Relaxed structures from a DFT study of these cases:
- O on C's site with added H near the interface of nitrided SiO2 on the polar faces of 4H-SiC
- O on C's site near the interface of nitrided SiO2 on the polar faces of 4H-SiC

They can include metastable forms and reference structures, such as a clean host or a free molecule. Learned potentials proposed many of the starting structures, and made any amorphous part.

A periodic cell (C82H4N13O63Si122, charge +3), relaxed in HSE06:
284
Lattice="11.0972 0 0 -0.4268 11.089 0 -0.4669 -0.38 26.8402" pbc="T T T"
C 7.983 0.703 0.552
C 2.025 2.064 0.715
C 6.336 6.508 0.739
C 3.279 7.29 0.699
C 0.186 7.944 0.682
C 10.124 2.94 0.807
N 5.002 1.378 0.935
C 1.209 5.056 0.869
N 8.36 8.788 0.897
N 5.399 9.571 0.878
N 10.535 10.971 0.911
N 7.09 3.604 0.992
N 4.193 4.277 0.985
N 9.232 5.818 1.02
N 2.439 10.241 0.977
Si 5.031 7.849 1.246
Si 7.097 10.016 1.245
Si 1.566 0.335 1.328
Si 9.718 1.14 1.3
Si 6.681 1.9 1.346
Si 1.98 8.55 1.328
Si 10.028 9.29 1.272
Si 4.142 10.766 1.343
Si 3.754 2.587 1.351
Si 0.758 3.328 1.419
Si 8.768 4.13 1.428
Si 5.84 4.775 1.432
Si 2.946 5.505 1.403
Si -0.18 6.238 1.442
Si 8.036 7.074 1.395
C 1.571 0.398 3.24
C 9.677 1.134 3.224
C 6.706 1.858 3.25
C 5.004 7.762 3.174
C 10.101 9.237 3.199
C 7.119 10.029 3.191
C 4.144 10.749 3.24
C 3.711 2.59 3.267
C 0.74 3.336 3.303
C 8.822 4.085 3.307
C 5.851 4.827 3.307
C 2.888 5.549 3.279
C -0.143 6.277 3.303
C 7.974 7.055 3.281
C 1.985 8.5 3.313
Si 1.566 6.711 3.84
Si 3.778 9.021 3.793
Si 0.662 9.788 3.797
Si 8.819 10.49 3.838
Si 6.279 0.148 3.874
Si 3.286 0.875 3.867
Si 0.285 1.616 3.868
Si 8.399 2.354 3.888
Si 5.427 3.09 3.894
Si 2.451 3.823 3.905
Si 10.531 4.554 3.916
Si 7.551 5.327 3.918
Si 4.584 6.06 3.892
Si 9.677 7.533 3.892
Si 6.701 8.296 3.852
C 1.569 6.754 5.749
Si 2.002 8.508 5.729
C 3.745 9.015 5.715
C 0.69 9.771 5.743
C 6.264 0.138 5.786
C 3.282 0.876 5.802
C 0.297 1.607 5.8
C 8.41 2.348 5.789
C 5.429 3.092 5.791
C 2.445 3.843 5.799
C 10.544 4.57 5.805
C 7.553 5.323 5.805
C 4.575 6.065 5.788
C 9.683 7.538 5.788
C 6.684 8.281 5.772
C 8.826 10.476 5.756
Si 1.582 0.386 6.27
Si 9.672 1.103 6.386
Si 6.703 1.861 6.416
Si 3.729 2.62 6.4
Si 0.736 3.352 6.399
Si 8.826 4.084 6.406
Si 5.851 4.824 6.419
Si 2.885 5.569 6.414
Si -0.146 6.305 6.407
Si 7.968 7.047 6.416
Si 4.994 7.769 6.418
Si 10.088 9.248 6.402
Si 7.114 9.994 6.404
Si 4.139 10.73 6.401
H 2.15 8.465 7.492
O 1.587 0.365 8.274
C 9.709 1.101 8.27
C 6.707 1.862 8.306
C 3.725 2.59 8.281
C 0.734 3.316 8.282
C 8.826 4.087 8.278
C 5.842 4.82 8.309
C 2.87 5.577 8.297
C -0.132 6.309 8.285
C 7.982 7.047 8.309
C 4.976 7.781 8.314
C 10.138 9.267 8.3
C 7.115 9.998 8.301
C 4.109 10.736 8.305
C 1.995 8.527 8.558
Si 2.056 2.179 8.925
Si 10.082 2.844 8.881
Si 7.129 3.596 8.947
Si 1.165 5.106 8.909
Si 9.262 5.801 8.944
Si 7.973 0.626 8.951
Si 5.008 1.373 8.956
Si 4.145 4.341 8.964
Si 6.271 6.547 8.957
Si 3.32 7.25 9.048
Si 0.254 7.999 9.018
Si 8.391 8.77 8.954
Si 5.419 9.486 8.968
Si 10.445 10.952 8.989
Si 2.515 10.206 9.071
C 2.035 2.049 10.735
C 10.079 2.836 10.716
C -0.098 -0.097 10.835
C 7.988 0.633 10.833
C 4.993 1.365 10.836
C 7.135 3.599 10.831
C 1.164 5.109 10.758
C 9.271 5.8 10.837
C 6.271 6.547 10.844
C 8.412 8.783 10.835
C 4.141 4.325 10.86
C 3.288 7.256 10.917
C 0.265 8.01 10.895
C 5.406 9.483 10.856
C 2.417 10.249 10.904
Si 0.715 3.342 11.161
Si 9.699 1.155 11.458
Si 6.703 1.879 11.458
Si 3.714 2.599 11.482
Si 8.858 4.067 11.456
Si 5.865 4.822 11.498
Si 2.842 5.527 11.535
Si -0.13 6.265 11.527
Si 7.988 7.046 11.452
Si 4.994 7.747 11.538
Si 1.977 8.479 11.531
Si 10.107 9.269 11.512
Si 7.116 10.001 11.477
Si 4.158 10.737 11.503
Si 1.582 0.402 11.553
C 0.74 3.321 12.876
C 9.728 1.169 13.336
C 6.682 1.886 13.313
C 7.999 7.061 13.304
C 7.106 10.01 13.348
C 3.684 2.609 13.371
C 8.904 4.048 13.358
C 5.905 4.832 13.398
C 2.822 5.494 13.448
C 4.973 7.722 13.438
C 1.966 8.485 13.388
C 10.108 9.318 13.395
C 4.137 10.713 13.367
C 1.588 0.417 13.499
C -0.128 6.246 13.456
Si 0.354 1.84 13.911
Si 8.403 2.358 13.938
Si 2.21 3.73 13.905
Si -0.374 4.378 13.915
Si 7.667 5.333 13.938
Si 6.257 0.167 13.97
Si 3.337 0.89 14.025
Si 5.423 3.13 14.011
Si 9.675 7.582 13.979
Si 6.705 8.265 13.995
Si 3.684 8.981 13.956
Si 8.796 10.556 13.965
Si 4.554 5.958 14.082
Si 1.565 6.729 14.116
Si 0.715 9.738 14.096
C 0.731 3.29 15.191
O 7.97 5.457 15.536
H 6.726 8.267 15.471
O 3.639 0.977 15.634
O 8.393 2.192 15.565
O 3.475 8.951 15.564
O 8.544 10.749 15.584
N 6.299 0.424 15.696
O 4.551 5.673 15.705
N 9.499 7.786 15.675
N 5.37 3.11 15.756
N 0.731 9.428 15.82
N 1.637 6.801 15.872
Si 7.92 0.764 16.216
Si 5.054 1.475 16.314
H 0.711 3.26 16.277
Si 2.126 8.444 16.318
Si 8.996 6.323 16.447
O 10.374 5.45 16.676
Si -0.627 8.784 16.716
Si 5.017 4.501 16.76
Si 0.614 6.258 17.196
O 6.137 5.183 17.71
O 0.028 7.686 17.719
O 7.906 0.882 17.784
O 3.924 3.934 17.844
O 8.231 6.77 17.758
O 2.582 8.438 17.833
O 9.774 9.708 17.831
O 4.901 1.528 17.918
Si 6.884 6.353 18.542
O 1.159 5.66 18.613
O 5.97 7.678 18.7
O 0.287 0.659 18.833
Si 3.993 2.595 18.775
O 2.516 1.992 18.972
Si 10.017 10.484 19.229
Si 7.62 0.383 19.292
O 6.03 10.34 19.32
Si 2.47 8.863 19.377
O 2.075 10.427 19.39
Si 1.724 0.746 19.583
Si 5.539 8.84 19.746
O 9.002 -0.247 19.785
O 7.451 5.808 19.94
Si 0.688 6.378 20.037
O 3.951 8.773 19.992
O 10.153 6.208 20.13
O 1.429 7.839 20.091
O 7.413 1.727 20.155
O 4.625 2.808 20.232
O -0.376 9.823 20.567
Si 8.815 5.511 20.758
O 8.933 3.886 20.867
O 1.418 0.873 21.18
O 6.223 8.461 21.151
Si 7.924 2.709 21.348
O 1.208 5.665 21.4
Si 5.135 2.621 21.749
Si 0.209 10.685 21.832
O 6.554 3.383 21.911
O 5.429 1.08 22.174
O 8.576 6.122 22.228
O 7.602 10.432 22.169
O 8.652 1.843 22.514
Si 6.612 9.214 22.505
O 10.532 0.053 22.786
O 4 3.134 22.765
O 1.259 9.919 22.808
Si 8.978 0.335 22.998
Si 1.308 5.782 22.997
O 5.324 9.814 23.27
O 7.348 8.169 23.45
Si 5.279 0.237 23.539
Si 7.729 6.617 23.482
O 2.367 6.91 23.467
O 1.833 4.372 23.552
O 6.384 5.731 23.674
O -0.076 6.133 23.752
O 3.724 0.217 23.9
Si 3.191 3.672 24.033
Si 2.032 10.36 24.159
O 8.631 0.029 24.576
O 6.132 0.867 24.796
O 4.187 4.695 24.8
Si 5.292 5.865 24.835
O 8.633 6.534 24.808
O 4.579 7.323 24.792
Si 2.982 7.532 24.807
O 2.546 9.06 24.951
O 2.653 2.552 25.082
Si 10.121 6.056 25.081
O 1.514 0.135 25.15
O -0.054 2.172 25.224
O 8.261 2.381 25.375
Si 7.598 0.875 25.491
O 9.984 4.484 25.497
Si 1.428 1.665 25.658
Si 9.73 2.922 25.813
O -0.306 7.142 26.143
O 6.133 5.83 26.22
O 2.48 6.737 26.155
H 0.775 4.671 26.619

A periodic cell (C82H4N13O63Si122, charge +2, net moment 1 μB), relaxed in HSE06:
284
Lattice="11.0972 0 0 -0.4268 11.089 0 -0.4669 -0.38 26.8402" pbc="T T T"
C 7.984 0.701 0.54
C 2.03 2.063 0.71
C 6.34 6.514 0.749
C 3.291 7.29 0.676
C 0.204 7.945 0.666
C 10.128 2.941 0.797
N 5.009 1.379 0.929
C 1.218 5.068 0.862
N 8.368 8.785 0.89
N 5.408 9.564 0.868
N 2.45 10.251 0.948
N 10.544 10.97 0.903
N 7.097 3.607 0.989
N 4.198 4.291 0.978
N 9.248 5.823 1.026
Si 7.103 10.008 1.243
Si 1.577 0.326 1.331
Si 9.72 1.136 1.283
Si 6.685 1.902 1.347
Si 3.763 2.597 1.338
Si 5.029 7.851 1.271
Si 1.995 8.544 1.304
Si 10.039 9.283 1.27
Si 4.147 10.756 1.339
Si 0.766 3.341 1.399
Si 8.777 4.135 1.431
Si 5.845 4.78 1.436
Si 2.949 5.521 1.418
Si 8.045 7.075 1.401
Si -0.161 6.251 1.462
C 9.667 1.131 3.192
C 6.708 1.855 3.248
C 3.72 2.605 3.24
C 4.995 7.772 3.197
C 2.001 8.485 3.206
C 10.112 9.231 3.188
C 7.128 10.026 3.185
C 4.154 10.724 3.231
C 1.577 0.379 3.257
C 0.748 3.35 3.272
C 8.832 4.086 3.308
C 5.857 4.829 3.309
C 2.885 5.565 3.295
C -0.12 6.29 3.322
C 7.977 7.056 3.284
Si 3.329 0.882 3.813
Si 0.265 1.636 3.803
Si 3.713 9.001 3.843
Si 0.711 9.695 3.793
Si 8.834 10.484 3.825
Si 6.281 0.138 3.871
Si 8.402 2.353 3.884
Si 5.431 3.093 3.891
Si 2.456 3.833 3.893
Si 10.546 4.566 3.915
Si 7.558 5.328 3.92
Si 4.586 6.064 3.9
Si 1.592 6.783 3.899
Si 9.685 7.534 3.898
Si 6.698 8.296 3.854
C 3.329 0.886 5.717
C 0.266 1.639 5.702
C 0.715 9.694 5.699
C 8.835 10.478 5.746
C 6.27 0.134 5.785
C 8.413 2.344 5.79
C 5.43 3.092 5.792
C 2.448 3.835 5.788
C 10.554 4.568 5.806
C 7.56 5.321 5.807
C 4.581 6.063 5.794
C 1.59 6.796 5.801
C 9.688 7.54 5.796
C 6.694 8.281 5.771
C 3.709 9.004 5.764
Si 1.578 0.376 5.887
Si 9.688 1.099 6.372
Si 6.705 1.857 6.412
Si 3.724 2.606 6.387
Si 0.744 3.336 6.384
Si 8.835 4.081 6.403
Si 5.854 4.824 6.416
Si 2.879 5.567 6.405
Si -0.127 6.306 6.405
Si 7.977 7.048 6.413
Si 4.996 7.782 6.41
Si 2.014 8.518 6.4
Si 10.111 9.262 6.389
Si 7.124 9.995 6.397
Si 4.136 10.721 6.391
H 1.57 0.32 7.473
C 9.733 1.095 8.272
C 6.711 1.859 8.308
C 3.718 2.572 8.284
C 0.744 3.29 8.284
C 8.834 4.082 8.28
C 5.847 4.815 8.309
C 2.874 5.564 8.291
C -0.13 6.303 8.287
C 7.987 7.046 8.31
C 4.988 7.781 8.308
C 1.987 8.548 8.32
C 10.149 9.28 8.305
C 7.123 9.999 8.299
C 4.099 10.742 8.311
O 1.584 0.351 8.737
Si 7.984 0.626 8.944
Si 10.09 2.838 8.884
Si 7.134 3.593 8.944
Si 1.167 5.097 8.898
Si 9.268 5.801 8.941
Si 6.272 6.546 8.95
Si 8.403 8.769 8.948
Si 5.008 1.366 8.96
Si 2.068 2.184 8.995
Si 4.147 4.336 8.957
Si 3.292 7.278 8.964
Si 0.289 8.01 8.974
Si 5.419 9.49 8.955
Si 2.512 10.154 9.079
Si 10.443 10.945 9.056
C 10.084 2.832 10.726
C 7.991 0.635 10.836
C 4.991 1.366 10.847
C 2.049 2.076 10.799
C 7.138 3.598 10.833
C 1.163 5.105 10.754
C 9.271 5.8 10.838
C 6.273 6.546 10.84
C 8.416 8.78 10.836
C 5.412 9.486 10.85
C -0.119 -0.101 10.894
C 4.146 4.327 10.859
C 3.276 7.269 10.865
C 0.278 8.017 10.873
C 2.431 10.22 10.922
Si 0.716 3.349 11.183
Si 7.988 7.045 11.447
Si 9.695 1.155 11.48
Si 6.703 1.878 11.459
Si 3.721 2.609 11.504
Si 8.862 4.067 11.457
Si 5.868 4.824 11.492
Si 2.843 5.537 11.507
Si -0.126 6.271 11.511
Si 4.986 7.749 11.508
Si 1.981 8.473 11.528
Si 10.109 9.262 11.519
Si 7.12 10 11.47
Si 4.16 10.729 11.505
Si 1.589 0.395 11.566
C 0.729 3.33 12.897
C 6.684 1.886 13.319
C 7.998 7.06 13.303
C 7.108 10.01 13.347
C 9.725 1.174 13.359
C 3.689 2.615 13.392
C 8.902 4.05 13.366
C 5.905 4.832 13.396
C 2.822 5.501 13.433
C 4.966 7.72 13.419
C 1.965 8.478 13.39
C 10.109 9.31 13.406
C 4.14 10.712 13.375
C 1.591 0.416 13.517
C -0.13 6.25 13.452
Si 0.355 1.844 13.925
Si 8.402 2.362 13.949
Si 2.21 3.738 13.909
Si -0.378 4.385 13.927
Si 7.663 5.335 13.935
Si 6.26 0.165 13.97
Si 3.34 0.891 14.034
Si 5.426 3.131 14.014
Si 9.673 7.579 13.98
Si 6.698 8.263 13.98
Si 3.683 8.977 13.951
Si 8.797 10.553 13.968
Si 4.551 5.958 14.069
Si 1.564 6.728 14.108
Si 0.716 9.734 14.098
C 0.736 3.3 15.207
O 7.959 5.459 15.538
H 6.708 8.261 15.458
O 3.644 0.975 15.645
O 8.389 2.194 15.579
O 3.48 8.936 15.563
O 8.543 10.743 15.59
N 6.302 0.42 15.7
O 4.546 5.668 15.697
N 9.498 7.779 15.68
N 5.38 3.108 15.762
N 0.735 9.418 15.826
N 1.633 6.79 15.871
Si 7.921 0.76 16.217
Si 5.061 1.474 16.315
H 0.723 3.27 16.294
Si 2.13 8.43 16.313
Si 8.989 6.32 16.447
O 10.364 5.444 16.682
Si -0.623 8.774 16.716
Si 5.013 4.499 16.754
Si 0.61 6.249 17.191
O 6.127 5.183 17.712
O 0.029 7.677 17.723
O 7.909 0.872 17.787
O 3.919 3.929 17.84
O 8.225 6.767 17.761
O 2.586 8.422 17.831
O 9.777 9.698 17.833
O 4.909 1.526 17.921
Si 6.879 6.348 18.541
O 1.156 5.647 18.607
O 5.965 7.673 18.701
O 0.284 0.654 18.834
Si 3.994 2.591 18.77
O 2.518 1.981 18.969
Si 10.017 10.476 19.229
Si 7.62 0.375 19.292
O 6.028 10.334 19.323
Si 2.467 8.851 19.372
O 2.07 10.415 19.382
Si 1.724 0.736 19.579
Si 5.535 8.834 19.748
O 9.002 -0.257 19.785
O 7.446 5.8 19.938
Si 0.685 6.365 20.031
O 3.946 8.769 19.993
O 10.148 6.198 20.122
O 1.428 7.826 20.088
O 7.412 1.72 20.152
O 4.623 2.809 20.228
O -0.374 9.816 20.566
Si 8.812 5.505 20.756
O 8.928 3.879 20.865
O 1.421 0.864 21.177
O 6.22 8.453 21.151
Si 7.921 2.7 21.347
O 1.202 5.646 21.391
Si 5.131 2.613 21.746
Si 0.211 10.678 21.833
O 6.551 3.373 21.909
O 5.426 1.07 22.162
O 8.578 6.12 22.222
O 7.607 10.417 22.165
O 8.651 1.831 22.506
Si 6.612 9.203 22.506
O 10.531 0.047 22.781
O 3.993 3.12 22.758
O 1.261 9.911 22.803
Si 8.976 0.324 22.998
Si 1.303 5.772 22.99
O 5.326 9.811 23.264
O 2.355 6.911 23.443
O 7.343 8.155 23.447
Si 5.28 0.232 23.534
O 1.839 4.367 23.546
Si 7.735 6.605 23.485
O 6.404 5.703 23.678
O -0.083 6.117 23.738
O 3.725 0.207 23.891
Si 3.193 3.664 24.033
Si 2.034 10.35 24.158
O 8.626 0.017 24.57
O 4.59 7.316 24.707
O 6.135 0.869 24.781
O 4.202 4.68 24.786
Si 5.298 5.86 24.826
O 8.642 6.534 24.805
Si 2.994 7.519 24.781
O 2.551 9.045 24.939
O 1.512 0.13 25.136
O 2.653 2.542 25.074
Si 10.129 6.049 25.081
O -0.052 2.166 25.216
O 8.267 2.371 25.359
Si 7.598 0.87 25.492
O 9.983 4.476 25.482
Si 1.428 1.656 25.66
Si 9.732 2.916 25.81
O 2.539 6.701 26.123
O -0.292 7.135 26.125
O 6.118 5.859 26.218
H 0.792 4.708 26.613

A periodic cell (C82H4N13O63Si122, charge +1), relaxed in HSE06:
284
Lattice="11.0972 0 0 -0.4268 11.089 0 -0.4669 -0.38 26.8402" pbc="T T T"
C 7.975 0.714 0.551
C 2.019 2.077 0.723
C 3.276 7.309 0.706
C 0.193 7.962 0.692
C 10.117 2.954 0.807
C 6.328 6.532 0.762
N 4.995 1.391 0.946
C 1.205 5.081 0.872
N 8.365 8.805 0.918
N 5.395 9.582 0.893
N 10.533 10.986 0.918
N 7.083 3.621 0.992
N 4.183 4.301 0.995
N 9.236 5.839 1.03
N 2.438 10.265 0.966
Si 9.713 1.15 1.308
Si 5.016 7.869 1.296
Si 1.978 8.567 1.347
Si 10.038 9.305 1.311
Si 7.092 10.025 1.27
Si 1.566 0.341 1.364
Si 6.671 1.914 1.359
Si 3.749 2.605 1.369
Si 0.754 3.353 1.419
Si 8.764 4.15 1.44
Si 5.832 4.793 1.447
Si 2.935 5.535 1.435
Si 8.036 7.092 1.418
Si 4.129 10.773 1.376
Si -0.172 6.266 1.474
C 9.661 1.148 3.209
C 4.982 7.788 3.213
C 10.119 9.259 3.233
C 7.114 10.045 3.203
C 1.563 0.402 3.262
C 6.696 1.867 3.255
C 3.703 2.609 3.268
C 0.733 3.361 3.285
C 8.817 4.101 3.309
C 5.846 4.844 3.314
C 2.871 5.583 3.305
C -0.131 6.308 3.327
C 7.968 7.073 3.293
C 1.977 8.518 3.253
C 4.128 10.747 3.266
Si 0.269 1.639 3.848
Si 8.823 10.504 3.849
Si 6.26 0.153 3.891
Si 3.279 0.89 3.883
Si 8.391 2.367 3.891
Si 5.419 3.105 3.899
Si 2.441 3.848 3.906
Si 10.531 4.582 3.917
Si 7.546 5.344 3.926
Si 4.573 6.078 3.911
Si 1.578 6.802 3.915
Si 9.679 7.555 3.911
Si 6.687 8.312 3.868
Si 3.699 9.018 3.873
Si 0.713 9.764 3.888
C 0.256 1.658 5.726
C 6.247 0.144 5.801
C 3.277 0.897 5.79
C 8.394 2.36 5.789
C 5.428 3.106 5.789
C 2.435 3.848 5.792
C 10.529 4.595 5.796
C 7.549 5.338 5.808
C 4.572 6.072 5.8
C 1.576 6.807 5.806
C 9.683 7.558 5.798
C 6.686 8.292 5.778
C 3.703 9.01 5.783
C 0.728 9.786 5.829
C 8.82 10.494 5.758
Si 1.547 0.471 6.279
Si 9.672 1.123 6.381
Si 6.691 1.864 6.419
Si 3.728 2.625 6.392
Si 0.714 3.374 6.382
Si 8.819 4.094 6.402
Si 5.847 4.834 6.42
Si 2.87 5.572 6.412
Si -0.139 6.321 6.409
Si 7.974 7.061 6.418
Si 4.991 7.788 6.422
Si 2.014 8.518 6.435
Si 10.102 9.276 6.408
Si 7.111 10.006 6.407
Si 4.107 10.728 6.421
O 1.429 0.785 7.988
C 9.715 1.097 8.269
C 6.693 1.848 8.311
C 3.732 2.591 8.272
C 0.715 3.384 8.271
C 8.817 4.084 8.275
C 5.848 4.814 8.31
C 2.884 5.527 8.29
C -0.143 6.313 8.286
C 7.986 7.045 8.312
C 4.999 7.765 8.317
C 2.039 8.408 8.325
C 10.129 9.264 8.296
C 7.113 9.996 8.304
C 4.06 10.714 8.333
Si 2.023 2.186 8.829
Si 7.988 0.624 8.937
Si 10.085 2.844 8.861
Si 7.125 3.582 8.937
Si 4.152 4.313 8.947
Si 1.158 5.116 8.887
Si 9.266 5.799 8.933
Si 6.282 6.537 8.948
Si 8.406 8.77 8.943
Si 4.979 1.346 8.954
Si 3.317 7.21 8.964
Si 0.3 8.003 8.958
Si 5.412 9.479 8.962
Si -0.557 10.953 8.962
Si 2.5 10 9.132
H 1.016 10.321 9.2
C 2.042 2.011 10.675
C 10.086 2.826 10.705
C 1.173 5.09 10.744
C -0.096 -0.097 10.843
C 8 0.621 10.83
C 5.001 1.338 10.841
C 7.144 3.582 10.827
C 9.281 5.79 10.83
C 6.286 6.527 10.84
C 8.43 8.768 10.831
C 4.152 4.299 10.851
C 3.297 7.233 10.87
C 0.299 8.007 10.863
C 5.434 9.463 10.857
C 2.491 10.168 10.978
Si 0.734 3.311 11.124
Si 9.714 1.143 11.444
Si 6.711 1.86 11.445
Si 3.712 2.569 11.448
Si 8.87 4.055 11.435
Si 8.001 7.034 11.437
Si 1.615 0.359 11.518
Si 5.873 4.803 11.481
Si 2.854 5.509 11.499
Si -0.112 6.258 11.493
Si 5.001 7.727 11.506
Si 2.006 8.438 11.539
Si 10.132 9.263 11.48
Si 7.139 9.986 11.463
Si 4.189 10.701 11.52
C 0.76 3.296 12.846
C 9.741 1.157 13.332
C 6.698 1.868 13.31
C 8.918 4.034 13.345
C 8.013 7.044 13.296
C 7.127 9.995 13.345
C 3.695 2.585 13.354
C 5.918 4.814 13.388
C 2.836 5.475 13.429
C -0.114 6.23 13.438
C 4.984 7.702 13.42
C 1.983 8.446 13.403
C 10.128 9.299 13.382
C 4.168 10.692 13.39
C 1.611 0.395 13.49
Si 0.374 1.819 13.886
Si 8.421 2.346 13.925
Si 2.225 3.71 13.876
Si -0.356 4.358 13.878
Si 7.679 5.316 13.92
Si 8.818 10.541 13.95
Si 6.28 0.149 13.969
Si 3.355 0.87 14.016
Si 5.433 3.111 13.988
Si 9.691 7.564 13.958
Si 6.717 8.247 13.974
Si 3.702 8.957 13.953
Si 4.565 5.94 14.057
Si 1.577 6.7 14.105
Si 0.733 9.716 14.079
C 0.746 3.279 15.163
O 7.975 5.44 15.527
H 6.731 8.245 15.452
O 3.656 0.965 15.633
O 8.41 2.187 15.56
O 3.498 8.913 15.569
O 8.567 10.739 15.578
N 6.323 0.413 15.701
N 5.379 3.098 15.744
O 4.559 5.663 15.691
N 9.518 7.764 15.664
N 0.748 9.406 15.815
N 1.64 6.769 15.874
Si 7.944 0.757 16.201
H 0.724 3.255 16.25
Si 5.072 1.464 16.3
Si 2.138 8.412 16.3
Si 9.001 6.307 16.43
Si 5.022 4.488 16.736
O 10.37 5.429 16.694
Si -0.61 8.763 16.701
Si 0.615 6.239 17.192
O 6.132 5.172 17.705
O 8.229 6.761 17.741
O 0.033 7.668 17.721
O 7.938 0.877 17.775
O 3.927 3.924 17.829
O 2.583 8.413 17.825
O 9.79 9.687 17.824
O 4.918 1.522 17.911
Si 6.884 6.346 18.522
O 1.155 5.646 18.62
O 5.97 7.672 18.688
O 0.282 0.652 18.826
Si 3.998 2.584 18.755
O 2.519 1.976 18.948
Si 10.019 10.468 19.218
Si 7.629 0.375 19.272
O 6.032 10.337 19.298
Si 2.468 8.85 19.36
O 2.07 10.414 19.372
Si 1.723 0.735 19.565
Si 5.54 8.839 19.729
O 9.002 -0.271 19.775
O 7.447 5.809 19.927
Si 0.682 6.373 20.036
O 3.952 8.773 19.977
O 7.42 1.716 20.141
O 10.144 6.209 20.128
O 1.431 7.832 20.089
O 4.61 2.799 20.223
O -0.372 9.821 20.564
Si 8.806 5.51 20.753
O 8.924 3.883 20.854
O 6.224 8.468 21.135
O 1.422 0.872 21.163
Si 7.915 2.704 21.335
O 1.189 5.666 21.406
Si 5.121 2.621 21.742
Si 0.209 10.691 21.828
O 6.543 3.384 21.885
O 5.427 1.083 22.166
O 8.564 6.113 22.223
O 7.607 10.428 22.163
O 8.639 1.843 22.503
Si 6.61 9.214 22.495
O 10.525 0.069 22.768
O 3.991 3.137 22.759
O 1.255 9.931 22.805
Si 8.97 0.338 23.001
Si 1.291 5.788 23.007
O 5.322 9.82 23.252
O 7.338 8.16 23.431
Si 5.28 0.241 23.537
O 1.835 4.379 23.546
Si 7.726 6.61 23.488
O 2.338 6.927 23.464
O 6.392 5.715 23.686
O -0.094 6.127 23.757
O 3.723 0.222 23.885
Si 3.187 3.675 24.038
Si 2.028 10.372 24.162
O 8.622 0.027 24.571
O 4.576 7.33 24.708
O 6.137 0.87 24.783
O 4.192 4.696 24.79
Si 5.286 5.878 24.838
O 8.633 6.551 24.805
Si 2.981 7.539 24.801
O 2.547 9.068 24.939
O 1.506 0.152 25.134
O 2.647 2.553 25.075
Si 10.117 6.065 25.104
O -0.055 2.186 25.226
O 8.265 2.376 25.362
Si 7.597 0.875 25.507
O 9.966 4.489 25.49
Si 1.423 1.673 25.679
Si 9.726 2.928 25.827
O 2.525 6.735 26.147
O -0.311 7.158 26.144
O 6.104 5.885 26.228
H 0.782 4.716 26.624
